{"compound": "bare C54-TiSi2(001)", "system": "Mo atom (bonded to 5 Cl, and to 2 Si and 2 Ti of the surface) of intact adsorbed MoCl5, coverage 0.64 per nm²", "method": "RPBE ΔSCF on r2SCAN+rVV10 geometries", "remark": "its lab check passed, but had no case like this; the thin slab distorts; the surface is metastable, as it has a lower form; its calibration, in a metal, may not carry over; at best metastable, as a reacted form is lower; about the mean of a spin-split line; less sure for a transition metal in a compound", "BE(Mo 3d5/2) relative to the Fermi edge with single-line experimental calibration [eV]": 228.10}
{"compound": "non-crystalline HfO2 carrying 6.7 OH per nm² of surface", "system": "Mo atom (bonded to 4 N, and to 2 O of the surface) of intact adsorbed Mo(NMe2)4, at a coverage of 0.84/nm²", "method": "PBEsol ΔSCF on r2SCAN+rVV10 geometries", "remark": "its lab check passed, but had no case like this; one small patch, and a learned potential made the glass; a lower magnetic state wasn't used; its calibration, in a metal, may not carry over; at best metastable, as a reacted form is lower; less sure for a transition metal in a compound", "E_B(Mo 3d5/2) (adsorbate-free surface E_vac = 0, calibrated to one experimental line) [eV]": 233.20}
{"compound": "Mo(110) (clean surface)", "system": "surface Mo atom (bonded to 10 Mo, and to C of the adsorbate; 0.1 Å above the adsorbate-free surface's top heavy atom; one of 2 alike) beside intact adsorbed C2H2, at a coverage of 0.89/nm²", "method": "r2SCAN ΔSCF on r2SCAN+rVV10 geometries", "BE(Mo 3d5/2) relative to the Fermi edge with single-line experimental calibration [eV]": 227.80, "XPS chemical shift of Mo 3d5/2 from the substrate component [eV]": -0.10, "initial-state Mo 3d5/2 chemical shift referenced to the substrate signal [eV]": -0.01, "final-state relaxation term in BE(Mo 3d5/2) − BE(substrate Mo 3d5/2) [eV]": -0.09}